HSE run on Ca3AsP (space group P21/c) finished: calculated smallest direct gap = 1.47 eV
r²SCAN, with faces that a learned potential relaxed and DFT didn't run on TlNi2S2 (space group I4/mmm) finished: formation energy of a 5 nm nanoparticle from MLIP-relaxed slabs (no DFT relaxation) = -0.316 eV per atom
r²SCAN+rVV10 run on Cu2SnSe2S (space group Cmc21), (310) surface finished: work function φ = 5.22 eV
r²SCAN+rVV10, against HSE06's band edges run on magnesium thioindate (space group Fd-3m), H interstitial finished: depth of the deepest CTL from the closest band edge = 0.52 eV, depth of the donor charge transition level from the CBM = 0.52 eV, acceptor level above the VBM = 2.24 eV, ΔE_form(H_i, q = +1) at the VBM = -0.26 eV
r²SCAN run on zinc aluminum oxide (ZnAl10O16) (space group R3m) finished: incompressibility = 214 GPa
r²SCAN run on intermetallic CaAg3In2 (space group C2/m) finished: average volume per atom = 22.0 Å³ per atom
G0W0 from r²SCAN (with r²SCAN's spin-orbit coupling added) run on Ga2SeS (space group P-3m1) finished: calculated G0W0+SOC direct band gap = 2.57 eV, lowest direct bandgap relative to the fundamental bandgap (one-shot GW with spin-orbit interaction) = 0.01 eV
r²SCAN+U run on Sr2MnSbO6 (space group I4/m) finished: incompressibility = 150 GPa
r²SCAN+D4 run on yttrium monochloride (space group R-3m) finished: G = 13 GPa, Young's modulus = 33 GPa
RPBE run on intermetallic Zr3Cd4 (space group I4/mmm), (107) surface plane, slab: large finished: RPBE ΔE_ads(*F) = -2.287 eV
r²SCAN run on cation-ordered rock salt trilithium niobate finished: self-trapped electron level depth = 1.82 eV, electron self-trapping energy = 0.64 eV
r²SCAN run on strontium hafnium nitride (SrHf4N5) (space group I4/m) finished: incompressibility = 230 GPa
r²SCAN+U, scaled to measurement run on calcium zirconium fluoride (Ca5Zr3F22) (space group P21212) finished: Mn²⁺ emission energy (r2SCAN+U) = 2.54 eV
r²SCAN run on Mg3Nb6O11 (space group P-3m1) finished: m_h* along the heaviest direction = 4.04 mₑ, separation ΔE between the top valence band and the next lower band at the hole band edge = 0.00 eV, minimum energy spacing between the highest and second-highest valence bands near the band edge = 0.00 eV, energy separation between the VBM and the opposite-spin valence band edge = 0.00 eV
r²SCANh run on magnesium cadmium tin sulfide (Mg8Cd3SnS12) (space group P1) finished: magnetic moment per atom = 0.00 μB/atom
r²SCAN run on tungsten diphosphide (space group Cmc21) finished: magnetic moment per atom = 0.00 μB/atom
r²SCAN run on intermetallic PaTiTc2 (space group Fm-3m), (111) surface plane finished: surface energy σ = 1.88 J/m^2
r²SCAN run on α-MoB2 (space group P6/mmm), (11-22) surface finished: work function φ = 4.77 eV
r²SCAN+rVV10 run on Cu2CdSiSe2S2 (space group C2), (100) surface plane finished: surface energy σ = 0.48 J/m^2
r²SCAN+U+rVV10 run on copper ruthenium oxide (Cu2RuO5) (space group I4mm) finished: energy barrier for interlayer sliding = 2.26 meV Å⁻², interlayer slip barrier (harder-to-shear interface if there are two) = 2.26 meV Å⁻²
GGA-PBEsol run on nickel gallium oxide (Ni2GaO4) (space group Fd-3m) finished: density = 6.12 g cm⁻³, decomposition energy ΔE_d (compound minus competing phases) = 79 meV atom⁻¹, DOS at the Fermi level = 0.46 per eV per atom
r²SCAN+rVV10 run on rubidium protactinium selenide (Rb3PaSe4) (space group Cmmm) finished: calculated energy band gap = 1.35 eV
RPBE run on manganese iron silicide (Mn3Fe2Si3) (space group P63/mcm), (0001) surface plane finished: RPBE ΔE_ads(*H) = -0.619 eV
LDA run on A15 niobium stannide finished: density = 9.27 g cm⁻³, decomposition energy ΔE_d (compound minus competing phases) = -63 meV atom⁻¹, DOS at the Fermi level = 1.82 per eV per atom [measured: density = 8.95 g/cm³ (Cr3Si type)]
r²SCAN run on indium tantalum oxide (InTa3O9) (space group P21/m) finished: density = 8.49 g cm⁻³, decomposition energy ΔE_d (compound minus competing phases) = 55 meV atom⁻¹, cohesive energy = 6.81 eV per atom
r²SCAN run on Cu3NbSe2S2 (space group Cmm2), (010) surface plane finished: surface energy σ = 0.64 J/m^2
r²SCAN+rVV10 run on intermetallic Sr2Au3Sn (space group Pmm2) finished: magnetic moment per atom = 0.00 μB/atom
HSEsol run on Cs5AsS4Cl2 (space group Amm2) finished: average volume per atom = 38.7 Å³ per atom
r²SCAN+rVV10 run on Sb2Se2S (space group R-3m) finished: E_form = -0.28 eV per atom
HSE06+D3 run on sanmartinite (zinc tungsten oxide) finished: E_form = -1.94 eV per atom [measured: formation enthalpy = -293 kcal/mol (298 K)]
r²SCAN run on yttrium molybdenum oxide (YMo16O44) (space group R-3) finished: density = 4.14 g cm⁻³, decomposition energy ΔE_d (compound minus competing phases) = -6 meV atom⁻¹, cohesive energy = 5.80 eV per atom, DOS at the Fermi level = 0.16 per eV per atom
r²SCAN run on tantalum cobalt silicide (TaCoSi) (space group Pnma), (101) surface plane, slab: large finished: E_ad of O using r²SCAN = -2.499 eV